We ran r2SCAN on NiPt3Pd8Tl4 (space group I4/mmm) and found that its density of states within about 0.4 eV of the Fermi level is 0.722 states/eV per atom, its spin polarisation near the Fermi level is -20.60 %, its largest spin moment on one atom is 0.964 μB and its energy of mixing from PtPd2Tl and NiPd2Tl in the P4/mmm structure is -1.49 meV/atom.
We ran N12 on BaPdNiZn (space group R3m) and found that its density of states within about 0.4 eV of the Fermi level is 0.510 states/eV per atom.
We ran PBEsol on a neutral missing Ni atom (5-fold site) in SrNi$_2$Sb$_2$ (space group No. 129) (30-atom cell) and found that its density of states within about 0.4 eV of the Fermi level is 0.573 states/eV per atom.
When a substitutional Ru impurity at the Rh site (site 2 of 3) in Sr$_2$MgRh$_4$As$_3$ (space group No. 21) (1 in 12) is calculated with r2SCAN, the density of states within about 0.4 eV of the Fermi level is 0.508 states/eV per atom.
We ran PBEsol on ZrMoCN (space group No. 143) and found that its density of states within about 0.4 eV of the Fermi level is 0.470 states/eV per atom.
We ran r2SCAN on a neutral interstitial C atom in Au$_7$AgGa$_2$Sb$_2$ (space group No. 139) (24-atom cell) and found that its density of states within about 0.4 eV of the Fermi level is 0.357 states/eV per atom.
We ran HSE06 on a neutral missing Ba atom (4-fold site) in Ba$_3$AuGa (space group No. 69) (30-atom cell) and found that its density of states within about 0.4 eV of the Fermi level is 0.686 states/eV per atom.
When a substitutional Mo impurity at the Ti site (8-fold site) in Ti$_5$Rh$_3$ (space group No. 193) (1 in 20) is calculated with rev-vdW-DF2, the density of states within about 0.4 eV of the Fermi level is 1.176 states/eV per atom.
We ran HSE06 on a substitutional Ga impurity at the Hg site in Ba$_2$Hg (space group No. 139) (1 in 9) and found that its density of states within about 0.4 eV of the Fermi level is 0.797 states/eV per atom.
We ran PBEsol on a substitutional P impurity at the Bi site in Pd$_5$ZnBi (space group No. 123) (1 in 4) and found that its density of states within about 0.4 eV of the Fermi level is 0.536 states/eV per atom.
We ran r2SCAN on Ir7SbSi10 (space group Pm) (middle pair) and found that its density of states within about 0.4 eV of the Fermi level is 0.189 states/eV per atom.
We ran r2SCAN on a neutral C interstitial in Mn7P4 (space group P-6m2) (33-atom cell) and found that its density of states within about 0.4 eV of the Fermi level is 0.485 states/eV per atom, its spin polarisation near the Fermi level is -18.91 %, its net spin moment of the cell is 54.19 μB and its largest spin moment on one atom is 3.962 μB.
We ran r2SCAN+rVV10 on a substitutional Bi impurity at the Sb site (site 2 of 3) in ordered CoAs$_{0.25}$Sb$_{0.75}$ (space group No. 25) (1 in 12) and found that its density of states within about 0.4 eV of the Fermi level is 0.650 states/eV per atom.
When a substitutional Sb impurity at the Sn site in Zr$_5$Sn$_3$C (space group No. 193) (1 in 12) is calculated with r2SCAN+rVV10+SOC, the density of states within about 0.4 eV of the Fermi level is 0.507 states/eV per atom.
We ran r2SCAN on a neutral missing Si atom (5-fold site) in La$_2$Ir$_4$CuSi$_3$ (space group No. 115) (30-atom cell) and found that its density of states within about 0.4 eV of the Fermi level is 0.447 states/eV per atom.
We ran r2SCAN+rVV10 on a substitutional Pd impurity at the Ru site in NbRuCu$_4$ (space group No. 216) (25% Pd) and found that its density of states within about 0.4 eV of the Fermi level is 0.483 states/eV per atom.
We ran HSE06 on the neutral La self-interstitial in La$_3$Pd (space group No. 63) (24-atom cell) and found that its density of states within about 0.4 eV of the Fermi level is 0.959 states/eV per atom.
We ran rev-vdW-DF2 on Ru substituting for Cu in L12 PdCu3 (space group Pm-3m) (1 in 24) and found that its density of states within about 0.4 eV of the Fermi level is 0.459 states/eV per atom, its spin polarisation near the Fermi level is -2.33 % and its largest spin moment on one atom is 0.561 μB.
When a neutral interstitial H atom in MgPt$_6$Pd (space group No. 225) (32-atom cell) is calculated with r2SCAN+SOC, the density of states within about 0.4 eV of the Fermi level is 0.893 states/eV per atom.
When a neutral missing Pt atom (site 3 of 3) in SrPt$_3$ (space group No. 166) (36-atom cell) is calculated with r2SCAN+D3(BJ)-ATM, the density of states within about 0.4 eV of the Fermi level is 0.542 states/eV per atom.
We ran HSE06 on Mg$_2$MoPd$_9$ (space group No. 123) and found that its density of states within about 0.4 eV of the Fermi level is 0.481 states/eV per atom.
We ran r2SCAN on a substitutional Re impurity at the Mn site (site 1 of 2) in Ti$_3$Mn$_2$ (space group No. 123) (1 in 16) (remark: doubtful: the cells may be in different spin or electronic states, so their differences needn't come from the stated change) and found that its density of states within about 0.4 eV of the Fermi level is 1.009 states/eV per atom, its spin polarisation near the Fermi level is -48.98 % and its net spin moment of the cell is 12.57 μB.
We ran r2SCAN+SOC on a neutral missing Pd atom (site 3 of 4) in Pd$_9$Ag$_2$Sn (space group No. 123) (24-atom cell) and found that its density of states within about 0.4 eV of the Fermi level is 0.788 states/eV per atom.
When a substitutional Pb impurity at the In site (12-fold site) in CaZnIn$_5$ (space group No. 123) (1 in 20) is calculated with optB88-vdW, the density of states within about 0.4 eV of the Fermi level is 0.419 states/eV per atom.
We ran HSE06 on TiTa2NbC3 (space group R3m) and found that its density of states within about 0.4 eV of the Fermi level is 0.374 states/eV per atom.
We ran r2SCAN-L on a substitutional Mo impurity at the Ti site in L12 TiPt$_3$ (1 in 8) and found that its density of states within about 0.4 eV of the Fermi level is 0.721 states/eV per atom, its spin polarisation near the Fermi level is 20.75 %, its net spin moment of the cell is 2.708 μB and its largest spin moment on one atom is 1.597 μB.
We ran HSE06 on Sr$_3$AuIn$_3$Ge$_2$ (space group No. 157) and found that its density of states within about 0.4 eV of the Fermi level is 0.195 states/eV per atom.
When a neutral Rh vacancy in Mg4Rh2AuCu (space group R-3m) (32-atom cell) is calculated with PBEsol, the density of states within about 0.4 eV of the Fermi level is 0.400 states/eV per atom.
When a neutral missing Se atom (site 2 of 2) in Y$_4$GaTeSe$_2$ (space group No. 10) (32-atom cell) is calculated with HSE03, the density of states within about 0.4 eV of the Fermi level is 0.374 states/eV per atom.
We ran HSE06 on the neutral La self-interstitial in BaLaSb (space group No. 139) (30-atom cell) and found that its density of states within about 0.4 eV of the Fermi level is 0.838 states/eV per atom.
When a neutral missing S atom (site 1 of 6) in HfTaSnS$_6$ (space group No. 156) (36-atom cell) is calculated with HSE06+D3(BJ), the density of states within about 0.4 eV of the Fermi level is 0.251 states/eV per atom.
We ran PBEsol on ordered Ta$_{0.5}$Nb$_{0.5}$As$_{0.5}$P$_{0.5}$ (space group No. 1) and found that its density of states within about 0.4 eV of the Fermi level is 0.220 states/eV per atom.